formula; space group; system; method; remark; result
perovskite (SrTiO3)_8 containing 1 substitutional Ce at Ti positions; -; stress-free, space group R3, pseudocubic axes a ≤ b ≤ c, single domain at 0 K and fixed strain; DFT (PBEsol); "the same calculation in r2SCAN+rVV10 missed its lab check; the cell is polar, so this may be a frozen ferroelectric's response; omits the quantum motion that keeps real SrTiO3 non-polar"; "lowest principal static permittivity 40.7; middle principal static permittivity 53.2; highest principal static permittivity 53.2"
gas-phase reaction SiBr2Cl2 → SiBrCl2 + Br; -; -; ωB97M-V//PBE0-D3(BJ); -; reaction enthalpy at 298 K 373.1 kJ/mol
C_i near the SiO2/4H-SiC(1-100) interface; -; 0.9 Å into the 4H-SiC from interface 1, bonded to 3 C at charge +2, bonded to 3 C + 1 Si at charge -4; HISS; "one site in one model; a metastable level in HSE06; includes a wider rearrangement of the stack; the defect moves or rebonds away from this site; the same calculation in HSE06 missed its lab check"; transition level above valence band of 4H-SiC (0/-1) 3.28 eV
Ca in place of Ga at the 180° domain wall on (21-30) in wurtzite GaN; -; an IDB* with a kink every 2½ cells, whose step moves those kinks, charge -1, one defect per 87 Å² of wall; r²SCAN on r²SCAN+rVV10 geometries; "not checked against measurements; uncorrected for its images' field, which can attract the wall"; "barrier for the wall to step through the defect (easier direction) 0.887 eV; barrier for the wall to step through the defect (harder direction) 0.902 eV; highest overall climb for the wall to pass the defect (easier direction) 1.384 eV; highest overall climb for the wall to pass the defect (harder direction) 1.452 eV"
Y_Al in the Mo(110)/a-Al2O3/Mo(110) stack; -; 2.7 Å from the electrode's outer plane at interface 1, at a site bonded to 4 O, 8.9×10¹³ per cm²; DFT (r2SCAN); one site in one model; "number of Bader electrons that the electrode gains from the defect -0.28; length of the Y atom's shortest bond, to O 2.16 Å; Bader charge of the Y atom 2.17 e"
a-Ga2O3; -; Ga atom (bonded to 5 O at 1.80 to 2.22 Å), defect-free, melt-quenched sample 3; r²SCAN with semicore states; "such values missed their lab check; a learned potential made the glass"; quadrupole coupling C_Q of ⁷¹Ga 25.8 MHz
quartz (silicon(IV) oxide); P3_221, trigonal; technetium incorporated on the silicon sublattice, charge +2, spin 1/2, about C2 symmetry, nucleus: Si with 4 O at 1.60 to 1.64 Å, 4.39 Å from the atom with the most spin, mean of 2 alike; r²SCAN on HSE06 geometries; the isotropic part lacks core polarization; "isotropic ²⁹Si hyperfine coupling a -0.22 MHz; axial ²⁹Si hyperfine coupling b (A∥ = a + 2b) -0.18 MHz"
first intermediate species in the splitting of the Ga–P linkage of Ga(OH)2(H2O)–PH2 (a molecular cluster model of GaP) by HF attack in water; -; "6 further explicit waters, etchant at 1 mol/L, a path on which the metal first binds the new group; at this point: with the bond whole and a new group other than water on the metal"; B3LYP-D4/C-PCM; -; "Ga-P distance (bond to the leaving group) 2.328 Å; Ga-F distance (new bond) 1.860 Å; angle between the new bond and the bond to the leaving group 114 degrees"
a shorted capacitor of polar (Pca21) Hf0.5Zr0.5O2 (001) between CoSi2(110) electrodes; -; 8 cation planes thick, ordered alloy, fluorite-type CoSi2 strained to fit the film, abrupt single-domain model, polarization counted from cubic fluorite, at the interface that the polarization points away from; r²SCAN+rVV10; not checked against measurements; "areal density of contacts from the film's O to the electrode's Si 8.8 per nm²; shortest length of contacts from the film's O to the electrode's Si 1.68 Å; mean length of contacts from the film's O to the electrode's Si 1.72 Å; areal density of contacts from the film's O to the electrode's Co 5.0 per nm²; shortest length of contacts from the film's O to the electrode's Co 1.99 Å; mean length of contacts from the film's O to the electrode's Co 2.09 Å"
(2×1) Si(001) with H termination everywhere else; -; band of the antisymmetric deformation of SiH3 bonded to Ge (4 modes per cell) at the reacting site after the step Si2H6(g) → SiH3* + SiH3* (at neighbouring atoms of two dimers in one row (bare Ge and bare Ge)), A_cell = 2.4 nm²; DFT (PBEsol); the product may have lower forms; harmonic wavenumber (intensity-weighted mean) 882 cm-1
amorphous InGaZnO4 with 6.9 OH per nm²; -; "In atom (in C5H8InO3; bonded to 3 O, and to 2 O of the surface) of the adsorbed product of the step O-In(acac)2* + H2O → O-In(OH)(acac)* + Hacac (earlier: In(acac)3 binds at O-H and loses acac as Hacac), coverage 0.86 per nm²"; r²SCAN on r²SCAN+rVV10 geometries; "one small patch, and a learned potential made the glass; the surface is metastable, as it has a lower form; the product may have lower forms"; "Bader charge of In (ground state) 1.95 e; Bader charge of In (with the core hole, counting its charge) 2.39 e; adsorbate's gain of Bader electrons with the core hole (which overstates the charge transfer) 0.27"
SiH2(NEt2)2 adsorbed on a free monolayer of MoS2, with one top S in 16 missing; -; adsorbed as the whole molecule, 0.72 per square nanometre; r²SCAN+rVV10; "not checked against measurements; the gap nearly closes, so it's sensitive to the cell and method"; adsorption energy (negative if bound) -0.76 eV